Calculated properties

Ge₂SbV in R3m, rhombohedral by DFT-PBEsol => formation energy per atom 0.16 eV per atom
Ba₂Na₃P₃Sr in Amm2, orthorhombic by r2SCAN+SOC => mixing energy relative to NaSrP and NaBaP in the P6̄2m structure 2.948 meV/atom
Sb2STe2 in R3m, sheet, 1 layer by PBE+D3(BJ) (remark: doubtful) => electron affinity (EA) 3.93 eV
alpha-bismuth(III) oxide(0 1 0) surface in P2₁/c, monoclinic, 8.1 Å thick film by DFT-PBEsol => average nearest-neighbor distance 2.126 Å, geometric slab thickness excluding atomic radii 7.248 Å, shortest interatomic distance 2.106 Å